Calculated properties

As measured, Sn3N4 (γ, spinel, Fd-3m) has a shear modulus of 64 GPa (nanoindentation).
Q: What does PET-OMat-S+D3(BJ) (machine-learned potential) give for tin(IV) nitride (Sn3N4) (space group P31c)?
A: The Voigt–Reuss–Hill shear modulus is 42.15 GPa, the Hill-averaged Young's modulus is 110.9 GPa, the elastic stiffness c11 is 162.6 GPa, the elastic stiffness c12 is 79.15 GPa, the elastic stiffness c13 is 64.83 GPa and the elastic stiffness c33 is 157.0 GPa.